First-principles data

The etch step (*O)2SiF(OH) + HF(g) → (*O)2SiF2 + H2O(g) (HF replacing OH) on amorphous SiO2 with 4.1 OH per nm² (at a site where one Si atom starts bonded to F at 1.59, O at 1.59, O at 1.61, O at 1.63 Å, 1.45 nm² cell) was studied in HSE06-D3(BJ)//r²SCAN+rVV10 (remark: r2SCAN+rVV10 missed its lab check on barriers; one patch of a glass that a learned potential made; one site of one small amorphous model; the reference surface relaxed to a lower form; the surface is metastable, as it has a lower form), where its activation barrier (from the adsorbed state) equals 0.96 eV, its transition-state energy (relative to the separated reactants) equals 0.52 eV and its reverse barrier (from an intermediate) equals 1.04 eV.
Within HSE06 + transition-state theory with r²SCAN prefactors, O vacancy in a-InGaZnO₄ (quench rate 270 K/ps) (sample-averaged) (remark: a learned potential made the glass; not checked against measurements) is found to have an activation energy of the defect's diffusivity (charge +2, 100 to 400 °C) of 1.45 eV.
Zn(C₂H₅)₂ on the (110) surface of molybdenum precovered with 14.3 zinc atoms per nm² (lateral cell area: 1.12 nm²) was studied in rev-vdW-DF2, where its shortest bond from adsorbate Zn to surface Zn equals 2.56 Å, its Zn-C bond length within the adsorbate equals 2.03 Å and its C-C bond length within the adsorbate equals 1.53 Å.
A loss peak (mostly the C-H stretch of CH3 bonded to Ru and Si; the lower in wavenumber of 2 such) in the infrared difference spectrum (after less before, reacting groups only, field normal to the surface, 20 cm-1 line width) of the step Cl* + SiMe3* → SiMe3Cl (earlier: SiMe3Cl dissociates at its bond to Cl) on bare Ru(0001) (1.0 nm² cell) was studied in r²SCAN+rVV10 (remark: such values missed their lab check in r2SCAN+rVV10; the product may have lower forms), where its harmonic wavenumber equals 2652 cm-1.